{"compound": "FrCs2TaO4", "space_group": "I-42m", "method": "r2SCAN meta-GGA", "volume [Å³ per atom]": 26.4}
{"compound": "Na3CrMo2O6", "space_group": "C2/m", "method": "HSE06 hybrid DFT", "remark": "not the ground state", "highest spin magnetic moment among all atomic sites [μB]": 2.530}
{"compound": "LaSi2NbO8", "space_group": "I-4m2", "method": "r2SCAN meta-GGA", "remark": "doubtful", "electron effective mass m* [m₀]": 5.95}
{"compound": "VWAl", "space_group": "Cmcm", "method": "PET-OMat-S (machine-learned potential)", "modulus of rigidity (Hill average) [GPa]": 60.20, "VRH Young's modulus [GPa]": 162.8, "VRH Poisson's ratio": 0.352, "longitudinal wave velocity of the polycrystalline aggregate [km s⁻¹]": 5.197, "isotropic aggregate V_S [km s⁻¹]": 2.480, "elastic-constant Debye temperature T_D [K]": 338.2}
{"compound": "CaMgSeS", "space_group": "Amm2", "method": "HSE06 hybrid DFT", "calculated direct band gap [eV]": 3.565}
{"compound": "La4In2O", "space_group": "I4/mmm", "method": "SevenNet-0 (machine-learned potential)", "modulus of rigidity (Hill average) [GPa]": 10.52, "VRH Young's modulus [GPa]": 29.58, "elastic modulus C11 [GPa]": 101.9, "elastic modulus C12 [GPa]": 55.41, "elastic modulus C13 [GPa]": 32.32, "elastic modulus C33 [GPa]": 59.07}
{"compound": "Ti3NbMoGe3", "space_group": "P4mm", "method": "SevenNet-l3i5 (machine-learned potential)", "remark": "doubtful: it relaxed to a cell whose proportions differ from the given one's by over 8%", "bulk elastic modulus [GPa]": 106}
{"compound": "La2SeO5", "space_group": "Aem2", "system": "pressure: 2 GPa", "method": "DFT (PBEsol)", "calculated E_gap [eV]": 3.27}
{"compound": "AgAl2AsSe2", "space_group": "I-4m2", "method": "PET-OMat-S (machine-learned potential)", "remark": "without LO-TO splitting", "highest Γ-point phonon frequency [1/cm]": 381}
{"compound": "Rb2NaAlH6", "space_group": "Fm-3m", "method": "PBEsol+D3(BJ)", "direction-averaged hole mass m_h (harmonic mean) [m₀]": 0.944}
{"compound": "RbKHgTe", "space_group": "F-43m", "method": "PET-OMat-S (machine-learned potential)", "bulk elastic modulus [GPa]": 13}
{"compound": "Zr5TaAu2", "space_group": "P-4m2", "method": "DFT (PBEsol)", "bulk elastic modulus [GPa]": 144}